DFT results

Tricarbonyl(trimethylenemethane)ruthenium adsorbed on a full inhibitor layer of hexafluoroacetylacetone (enol) (bound by Hhfac + NH2* → C5HO2F6* + NH3; 1.7 per nm²), less one molecule per cell, on amorphous Si<sub>3</sub>N<sub>4</sub> surface with 4.3 NH<sub>2</sub> nm⁻² and 4.3 NH nm⁻² (1.16 nm² supercell) was studied in transition-state theory on rev-vdW-DF2//r2SCAN+rVV10 (remark: not checked against measurements; one patch of a glass that a learned potential made; the slab has a lower form; with estimated vibrations), where its Arrhenius activation energy for molecular desorption (250 °C) equals 0.55 eV, its decadic logarithm of the molecular desorption rate constant in s⁻¹ at 150 °C equals 11.0 and its decadic logarithm of the molecular desorption rate constant in s⁻¹ at 250 °C equals 12.3.
Within r2SCAN+rVV10, polar orthorhombic (Pca21) Hf0.5Zr0.5O2 with Gd on 12.5% of the cation sites and Ta on 12.5% of the cation sites (stress-free, one quasi-random Hf12Zr12Gd4Ta4O64 cell, uniform polarization reversal through the tetragonal structure) (remark: this method missed its lab check; real films switch at far lower fields) is found to have a forward intrinsic coercive field (maximum-slope estimate from the switching path) of 9.1 MV/cm and an intrinsic coercive field from the maximum slope of the switching path, backward of 10.4 MV/cm.
Within r2SCAN+rVV10, wurtzite AlN with In on 8.33% of the cation sites ((0001) film at +3% biaxial strain, one quasi-random Al44In4N48 cell) (remark: not checked against measurements) is found to have a unit-cell edge length a of 3.232 Å and a lattice constant c of 4.942 Å.
Within r2SCAN+rVV10//rev-vdW-DF2, MoOF<sub>2</sub>(ads) on Mo(111) (remark: the same calculation in rev-vdW-DF2 missed its lab check) is found to have a ΔE<sub>ads</sub> (negative for stable adsorption) of -6.42 eV and an E<sub>form</sub> using solid Mo and HF, H<sub>2</sub>O and H<sub>2</sub> gases as references of -5.09 eV.
Ge2H6 adsorbed on dimerized Ge(100)-(2×1) surface saturated with one H atom per dimer atom (1.28 nm² supercell) was studied in rev-vdW-DF2//r2SCAN+rVV10 (remark: not checked against measurements), where its energy change on adsorption of the intact molecule (negative if bound) equals -0.34 eV.
The reaction C-H* + RuO4 → C-(RuO4·H)* at a full inhibitor layer of 1,3-dimethylimidazol-2-ylidene (bound by IMe + H* → C5H9N2*; 0.7 per nm²) on methylated a-SiO<sub>2</sub> (SiOCH model) with 2.8 Si-CH<sub>3</sub> and 1.4 OH per nm² (1.45 nm² supercell) was studied in HSE06-D3(BJ)//r2SCAN+rVV10 (remark: not checked against measurements; an unconfirmed saddle; one patch of a glass that a learned potential made; the slab may have a lower form), where its saddle-point energy relative to the isolated reactants equals 0.63 eV, its reaction barrier from the adsorbed state equals 1.11 eV and its transition-state destabilization by the inhibitor (positive if raised), inhibited minus uninhibited surface at their respective best sites equals 0.03 eV.
An O atom (bonded to 1 Ga and 3 Zn at 1.88 to 2.03 Å) in melt-quenched amorphous InGaZnO<sub>4</sub> (quench rate 270 K/ps) (pristine, quenched model 6) was studied in LAK on r2SCAN geometries (remark: such values missed their lab check; a learned potential made the glass), where its nuclear quadrupole coupling constant C_Q of ¹⁷O equals 1.99 MHz.
A Zn atom (bonded to 4 O; 3.55 Å from the defect) at an O vacancy holding one H (charge +1; as H on metal; the missing O was bonded to 1 In, 1 Ga and 1 Zn; nearest metals Ga at 1.8 Å, In at 2.1 Å, Zn at 2.5 Å, Ga at 2.8 Å and Zn at 3.4 Å) in In-Ga-Zn oxide (amorphous, 1:2:1 metal atomic ratio) was studied in HSE06 on r2SCAN geometries (remark: such values missed their lab check; a learned potential made the glass), where its ⁶⁷Zn quadrupolar coupling constant C_Q equals 29.3 MHz.